Compound  System  Theory  Remark  Result
β-Si3N4(0001) (OH: 6.0 nm⁻², NH: 6.0 nm⁻²)  etch step (*N)2(*NH)Si(OH) + HF(g) + NH3(g) → (*N)2SiF(OH)···*NH2 + NH3(g) (HF adding across the Si-N back bond (to *NH), with NH3 as the proton's relay), in-plane cell area of 1.50 nm²  RPBE//r²SCAN+rVV10  r2SCAN+rVV10 missed its lab check on barriers; a higher saddle may lie on the way; a lower path may exist; a proton is already shared or passed in the adsorbed state; the saddle covers only a later part of the step; the surface is metastable, as it has a lower form  Ea (from the adsorbed state) 1.62 eV; effective barrier (largest energy rise from an earlier to a later state along the pathway, including desorption) 1.73 eV
adsorbate-free Ge(001)-(2×1)  reaction SiH4(g) → SiH3* + H* (dissociative adsorption; SiH3 goes to the Ge atom and H to the B atom) at the two atoms of one dimer (bare Ge and bare B), surface supercell of 2.56 nm²  RPBE//r²SCAN+rVV10  r2SCAN+rVV10 missed its lab check on barriers; a higher saddle may lie on the way; the saddle covers only a later part of the step  ΔE‡ (from the start of the path) 0.04 eV; transition-state energy relative to the separated reactants 0.00 eV
(2×1)-reconstructed Si(100) surface with each dimer atom capped by a single Cl  etch step ClF3(g) → ClF (near the surface, with no covalent bond to it) + F (held as an anion, near the surface but with no covalent bond to it) + F (on the site's own Si), with the surface's Si-Si parted (the first reaction of ClF3 near the Si-Si dimer bond of (*Si)2(*SiCl)SiCl), in-plane cell area of 1.18 nm²  rev-vdW-DF2//r²SCAN+rVV10  r2SCAN+rVV10 missed its lab check on barriers; a spin crossing wasn't calculated; another bond may react more easily; the path was followed in a higher electronic state  Ea (from the adsorbed state) 0.16 eV; transition-state energy relative to the separated reactants -0.15 eV; backward activation energy Ea,b 0.46 eV; effective barrier (largest energy rise from an earlier to a later state along the pathway) 0.16 eV
otherwise H-covered 4H-SiC(0001) with bilayer steps  reaction SiH2Cl* + H* → SiH2* + HCl(g) (elimination from an adsorbed fragment; the group's Cl leaves with the other site's H, and its Si atom bonds to that site) at an atom of a step's edge and a top atom bonded to it (C-SiH2Cl and Si-H), 2.62 nm² cell  rev-vdW-DF2//r²SCAN+rVV10  not checked against measurements; the reference surface relaxed to a lower form  activation energy barrier (Ea) 2.68 eV
otherwise clean GaP(001) 2×4 surface with mixed dimers  reaction PH3(g) + Cl* → PH2* + HCl(g) (exchange with a surface group; the molecule's H atom bonds to the surface group's Cl atom, and the rest of the molecule stays on the surface) at a surface Ga atom, an adjacent phosphorus terminated by hydrogen, lateral cell area 2.36 nm²  HSE06-D3(BJ)//r²SCAN+rVV10  not checked against measurements; a lower path may exist; the barrier may be largely the molecule's release from another site  activation energy Ea measured from the adsorbed state 1.27 eV; transition-state energy relative to the separated reactants 0.43 eV; reverse energy barrier from the product state before desorption 0.16 eV; effective barrier with desorption included (largest climb from any state to a later one along the reaction path) 1.39 eV
bare Pt(111) facet  reaction H2O → OH* + H* (dissociative adsorption), surface supercell of 1.07 nm²  rev-vdW-DF2//r²SCAN+rVV10  r2SCAN+rVV10 missed its lab check on barriers; its electronic state is in doubt  Ea from the adsorbed state 0.90 eV; transition-state energy relative to the separated reactants 0.53 eV; ΔE‡_rev 0.17 eV; overall reaction barrier, maximum energy rise from any state to a subsequent state 0.90 eV
(0001) surface of fluorinated α-Al2O3, 10.2 F atoms/nm²  ligand transfer F* + BCl3 → Cl* + BFCl2, which hands Cl to a top Al atom (originally bonded to 2 O and 2 F), cell area 1.37 nm²  RPBE//r²SCAN+rVV10  r2SCAN+rVV10 missed its lab check on barriers; a lower path may exist; the starting site has a lower form  Ea from the adsorbed state 0.05 eV; transition-state energy relative to the separated reactants 0.53 eV; transition-state energy relative to the adsorbed products 0.33 eV
α-quartz SiO2(10-10) with 7.6 vicinal silanols per nm²  etch step (*O)3SiF + HCl(g) → (*O)2SiClF + *OH (HCl breaking the Si-O back bond), 1.31 nm² cell  RPBE//r²SCAN+rVV10  r2SCAN+rVV10 missed its lab check on barriers  Ea (from the adsorbed state) 2.58 eV; transition-state energy relative to the separated reactants 2.48 eV; backward activation energy Ea,b 1.90 eV
bare Al(111) facet  reaction AlMe2(OiPr) → AlMe(OiPr)* + Me* (dissociative adsorption), surface supercell of 1.10 nm²  rev-vdW-DF2//r²SCAN+rVV10  r2SCAN+rVV10 missed its lab check on barriers  Ea from the adsorbed state 0.58 eV; transition-state energy relative to the separated reactants -0.94 eV; ΔE‡_rev 0.12 eV
H-covered Ge(001)-2×1  reaction SiH2Cl2(g) + H* → SiHCl2* + H2(g) (exchange with a surface group; the two bonds swap partners) at a surface Sn atom next to Ge, surface supercell of 2.56 nm²  ωB97M-V//r²SCAN+rVV10  not checked against measurements; a lower path may exist  Ea from the adsorbed state 2.49 eV; transition-state energy relative to the separated reactants 2.15 eV; energy barrier of the reverse surface reaction, from adsorbed products 2.63 eV; overall reaction barrier, maximum energy rise from any state to a subsequent state, including product desorption 2.49 eV
otherwise clean AlAs(110)  reaction C2H5* + H* → C2H6(g) (recombinative desorption) at two top atoms that face each other across a trough (Al-C2H5 and As-H), 1.36 nm² cell  RPBE//r²SCAN+rVV10  r2SCAN+rVV10 missed its lab check on barriers  activation energy barrier (Ea) 1.01 eV; energy barrier of the reverse surface reaction, from adsorbed products 1.79 eV
bare TiN(100)  reaction MgCp2 → Mg(C5H5)* + C5H5* (dissociative adsorption), 1.16 nm² cell  rev-vdW-DF2//r²SCAN+rVV10  r2SCAN+rVV10 missed its lab check on barriers; a higher saddle may lie on the way; a lower path may exist; a structure isn't fully relaxed; the saddle covers only a later part of the step; the saddle may be that of another motion  ΔE‡ (from the start of the path) 0.49 eV; transition-state energy relative to the separated reactants -0.38 eV; overall reaction barrier, maximum energy rise from any state to a subsequent state 0.49 eV
otherwise clean germanium (001)-(2×1) surface  reaction SiH2Cl* → SiH2* + Cl* (decomposition of an adsorbed fragment; the group's Cl moves to a surface Ge atom that is bonded to its site, and its Si atom bonds to a surface Ge atom that is bonded to its site) at neighbouring atoms of two dimers in one row (Ge-SiH2Cl and Ge-Cl), surface supercell of 2.56 nm²  r²SCAN+rVV10  this method missed its lab check on barriers; the reference surface relaxed to a lower form  activation energy barrier (Ea) 0.77 eV
otherwise clean Si0.5Ge0.5(001)-2x1  reaction Cl* + H* → HCl(g) (recombinative desorption) at the two atoms of one dimer (Si-Cl and Si-H), surface supercell of 2.46 nm²  r²SCAN+rVV10  this method missed its lab check on barriers; a lower path may exist; one random arrangement of the alloy; the saddle may be that of another motion  activation energy barrier (Ea) 2.85 eV; energy barrier of the reverse surface reaction, from adsorbed products 0.05 eV; overall reaction barrier, maximum energy rise from any state to a subsequent state, including product desorption 2.86 eV
bare Cu(111) facet  reaction SiH2* → SiH* + H* (further dissociation; following SiH4 → SiH3* + H* and then SiH3* → SiH2* + H*; the grafted Si is bonded to three Cu of the surface), surface supercell of 0.88 nm²  rev-vdW-DF2//r²SCAN+rVV10  not checked against measurements  activation energy barrier (Ea) 0.22 eV; ΔE‡_rev 0.21 eV
amorphous InGaZnO4 with a surface OH density of 6.9 nm⁻²  reaction OH* + AcOH → OAc* + H2O (surface group's replacement), simulation cell of area 1.16 nm²  r²SCAN+rVV10  not checked against measurements; one patch of a glass that a learned potential made  activation energy Ea measured from the adsorbed state 0.02 eV; transition-state energy relative to the separated reactants -1.40 eV; reverse energy barrier from the product state before desorption 0.01 eV; effective barrier with desorption included (largest climb from any state to a later one along the reaction path) 0.85 eV
GaAs(110), with one OH on each top Ga and one H on each top As  reaction O-H* + Ti(NMe2)4 → O-Ti(NMe2)3* + HNMe2 (first ligand exchange), 1.35 nm² cell  ωB97M-V//r²SCAN+rVV10  r2SCAN+rVV10 missed its lab check on barriers  Ea from the adsorbed state 0.37 eV; transition-state energy relative to the separated reactants -0.66 eV; energy barrier of the reverse surface reaction, from adsorbed products 0.87 eV
amorphous La2Si2O7  reaction La-O + CH3OH → La-OCH3 + H-O of one molecule with one La-O bond, at one 2.16 Å bond picked for a low transition state and for a low product, with the attacked La bonded to 6 O, and the leaving O to 3 La at angles of 127° and 138° to the bond  PBE0-D3(BJ) on r²SCAN+rVV10 geometries  barely checked against measurements; a learned potential made the glass; other bonds change too; probably about 0.2 eV too low, to judge by coupled cluster on molecules; the search is unsure in glasses with a metal; the attacked bond doesn't fully break; the starting state may be no true minimum  ETS − E(lowest state of the molecule beside the bond) 0.85 eV
fluorinated ZnO(10-10) in the wurtzite structure, 11.9×10¹⁴ F/cm²  ligand transfer F* + SiI4 → I* + SiFI3, which hands I to a top Zn atom (originally bonded to 4 F and 1 O), cell area 1.34 nm²  rev-vdW-DF2//r²SCAN+rVV10  r2SCAN+rVV10 missed its lab check on barriers; the surface is metastable, as it has a lower form  Ea from the adsorbed state 0.31 eV; transition-state energy relative to the separated reactants -0.20 eV; transition-state energy relative to the adsorbed products 1.51 eV; overall activation energy with desorption included, taken as the largest climb from any state to a later one 0.42 eV
amorphous GeS2 network  reaction Ge-S + HCl → Ge-Cl + H-S of one molecule with one Ge-S bond, local geometry of one site selected for a low transition state: Ge–S 2.35 Å, Ge–S–Ge 83°, 2 S nearest neighbours at the attacked Ge, 2 Ge at the leaving S  r²SCAN on r²SCAN+rVV10 geometries  barely checked against measurements; a learned potential made the glass; probably about 0.2 eV too low, to judge by coupled cluster on molecules; next to no barrier is left with zero-point energy; the attacked bond doesn't fully break  ETS − E(lowest state of the molecule beside the bond) 0.05 eV
mono-H-terminated diamond(100)-(2×1) with one H per dimer atom  etch step (*C)2(*CH)CH + HF(g) → (*C)(*CH)CHF + *CH (HF breaking the C-C back bond), in-plane cell area of 1.01 nm²  r²SCAN+rVV10  this method missed its lab check on barriers  Ea (from the adsorbed state) 4.37 eV; transition-state energy relative to the separated reactants 4.23 eV; backward activation energy Ea,b 0.90 eV; effective barrier (largest energy rise from an earlier to a later state along the pathway) 4.37 eV
fluorine-terminated m-HfO2(-111) with a F surface density of 18.3 nm⁻²  ligand transfer F* + SiH4 → H* + SiH3F, which hands H to a top Hf atom (originally bonded to 5 F and 3 O), cell area 1.31 nm²  r²SCAN+rVV10  this method missed its lab check on barriers; the starting site has a lower form; the surface is metastable, as it has a lower form  Ea from the adsorbed state 1.06 eV; transition-state energy relative to the separated reactants 0.78 eV; transition-state energy relative to the adsorbed products 0.05 eV
AlN(10-10) with coadsorbed OH (one on each surface Al) and H (one on each surface N)  etch step *Al + *NH2 + HCl(g) → *Al-Cl + NH3(g) (HCl turning NH2 into NH3; once the site has reacted with 1 HCl), in-plane cell area of 0.93 nm²  r²SCAN+rVV10  not checked against measurements; a barrierless path may exist; includes the relief of any strain from the step before; the path doesn't form the gaseous product; the surface is metastable, as it has a lower form  Ea (from the adsorbed state) 3.01 eV; transition-state energy relative to the separated reactants 2.52 eV
clean bixbyite In2O3(111) surface  etch step *OH + *OH → *O + H2O(g) (H2O forming from OH and a neighbouring OH; once the site has reacted with 2 HBr), in-plane cell area of 1.78 nm²  r²SCAN+rVV10  not checked against measurements; the initial surface may have a lower form  activation energy barrier 1.51 eV
amorphous Hf2Si2O5N2  reaction Si-O + HCl → Si-Cl + H-O of one molecule with one Si-O bond, at the bond with the lowest transition state found  PBE0-D3(BJ) on r²SCAN+rVV10 geometries  barely checked against measurements; a learned potential made the glass; probably about 0.2 eV too low, to judge by coupled cluster on molecules; the search is unsure in glasses with a metal; the molecule may have easier ways to react; the attacked bond doesn't fully break; a higher saddle may lie on the way; includes the molecule's move from another atom, where it may react more easily  ETS − E(lowest state of the molecule beside the bond) 0.39 eV
amorphous GeSe  reaction Ge-Se + H2 → Ge-H + H-Se of one molecule with one Ge-Se bond, at one 2.52 Å bond picked as typical, with the attacked Ge bonded to 3 Se, and the leaving Se to 2 Ge at an angle of 109° to the bond  r²SCAN on r²SCAN+rVV10 geometries  barely checked against measurements; a learned potential made the glass; probably about 0.2 eV too low, to judge by coupled cluster on molecules; the attacked bond doesn't fully break  ETS − E(lowest state of the molecule beside the bond) 1.44 eV
hydroxylated β-Ga2O3(010), with 5.8 terminal OH and 5.8 bridging OH per nm²  reaction OH* + NH3 → NH2* + H2O (surface group's replacement), 1.37 nm² cell  rev-vdW-DF2//r²SCAN+rVV10  not checked against measurements; the barrier may be largely the molecule's release from another site  Ea from the adsorbed state 1.03 eV; transition-state energy relative to the separated reactants 0.00 eV; energy barrier of the reverse surface reaction, from adsorbed products 0.28 eV; overall reaction barrier, maximum energy rise from any state to a subsequent state, including product desorption 1.28 eV
hydroxylated rutile SnO2(110), with 4.7 terminal OH and 4.7 bridging OH per nm²  reaction O-H* + TiCl4 → O-TiCl3* + HCl (first ligand exchange), 1.29 nm² cell  RPBE//r²SCAN+rVV10  r2SCAN+rVV10 missed its lab check on barriers; sensitive to the slab's thickness; the saddle may be that of another motion  forward barrier from an intermediate state 0.60 eV; transition-state energy relative to the separated reactants 0.80 eV; Ea,rev (from an intermediate) 0.53 eV
hydroxylated m-ZrO2 ((-111)) with surface densities of 2.3 terminal OH, 2.3 bridging OH and 2.3 H2O per nm²  reaction O-H* + AlMe2(OiPr) → O-AlMe(OiPr)* + CH4 (first ligand exchange), surface supercell of 1.33 nm²  r²SCAN+rVV10  this method missed its lab check on barriers; other bonds change too  Ea from the adsorbed state 0.60 eV
α-AlF3 (01-12) surface with one additional AlF3 unit on it  ligand transfer F* + B(CH3)3 → CH3* + BF(CH3)2, which hands CH3 to the added Al atom (originally bonded to 5 F), cell area 1.92 nm²  rev-vdW-DF2//r²SCAN+rVV10  r2SCAN+rVV10 missed its lab check on barriers; a higher saddle may lie on the way; the saddle covers only a later part of the step  Ea from the adsorbed state 1.14 eV; transition-state energy relative to the separated reactants 0.60 eV; overall activation energy with desorption included, taken as the largest climb from any state to a later one 1.14 eV
clean InAs(111)B-(2×2) surface  reaction Zn(C2H5)2(g) → ZnC2H5* + C2H5* (dissociative adsorption) at two atoms of one trimer (bare As and bare As), surface supercell of 1.92 nm²  rev-vdW-DF2//r²SCAN+rVV10  r2SCAN+rVV10 missed its lab check on barriers  Ea from the adsorbed state 0.79 eV; transition-state energy relative to the separated reactants 0.29 eV; ΔE‡_rev 1.32 eV; overall reaction barrier, maximum energy rise from any state to a subsequent state 0.79 eV
bare Nb(110) facet  reaction CoCp(CO)2 → Co(C5H5)(CO)* + CO* (dissociative adsorption), surface supercell of 1.23 nm²  r²SCAN+rVV10  this method missed its lab check on barriers; a higher saddle may lie on the way  Ea from the adsorbed state 0.61 eV; transition-state energy relative to the separated reactants -5.38 eV; ΔE‡_rev 0.39 eV